First-principles data

crystal & case & method & remark & result \\
\hline
amorphous In-Ga oxide (In:Ga = 1:1) & In atom (bonded to 5 O at 2.04 to 2.16 Å) (the higher in coupling of 2 such), defect-free, quenched sample 4 & HSE06 on r2SCAN geometries & such values missed their lab check, which had only other elements; a learned potential made the glass & QCC C_Q for In-115 189 MHz \\
a-InGaZnO4 model prepared by cooling at 270 K/ps & In atom (bonded to 4 O; 3.58 Å from the defect) at an O vacancy (charge 0; the missing O was bonded to 2 In and 2 Zn; nearest metals In at 1.4 Å, Zn at 2.0 Å, Zn at 2.0 Å, Zn at 3.3 Å and Ga at 3.3 Å) & r2SCAN meta-GGA & such values missed their lab check, which had only other elements; a learned potential made the glass; the structure isn't a minimum in HSE06; includes a lasting rearrangement of the glass & QCC C_Q for In-115 140 MHz; EFG asymmetry parameter η 0.85 \\